Calculated properties

1. monoclinic ordered Sn₀.₅Ge₀.₅Te₀.₇₅Se₀.₂₅ (space group Pm): PET-MAD-S 1.6 (machine-learned potential) (remark: doubtful: it includes the strain energy of another functional's geometry) ΔE_mix vs. Pmn21 SnGeSe₂ and Pmn21 SnGeTe₂ 16.90 meV/atom